Task: estimate the DFT-r2SCAN result for SnSiO4 (space group P21) (+2.4% uniaxial strain along [100]).
Answer: hole mass (harmonic mean over directions) 4.474 m_e, energy relative to the unstrained cell 0.484 meV/atom and uniaxial stress, positive in tension 0.716 GPa

Task: estimate the DFT (LDA) result for Ge4Se3Te (space group Pm).
Answer: hole mass (harmonic mean over directions) 0.363 m_e

Task: estimate the DFT (LDA) result for AlB5N3P3 (space group Amm2).
Answer: hole mass (harmonic mean over directions) 0.153 m_e

Task: estimate the DFT-PBEsol result for PbZrO3 (space group P4mm) (+3.6% biaxial strain in the (100) plane) (remark: doubtful).
Answer: hole mass (harmonic mean over directions) 0.568 m_e

Task: estimate the DFT (LDA) result for PtO8ICl (space group R3) (remark: doubtful).
Answer: hole mass (harmonic mean over directions) 4.367 m_e

Q: What does DFT-PBE give for TiO2 (space group P4_2/nmc) (on the lattice of ZrO2)?
A: The hole mass (harmonic mean over directions) is 1.200 m_e.
When unstrained TiO2 (anatase, I41/amd) is measured, the hole mass is 0.8 m_e.

Q: What does PW91 give for SnSiC2 (space group P3m1) (-2% uniaxial strain along [0001])?
A: The hole mass (harmonic mean over directions) is 0.548 m_e.

Task: estimate the DFT-PBEsol result for Ge2N2O (space group Cmc2_1).
Answer: hole mass (harmonic mean over directions) 1.542 m_e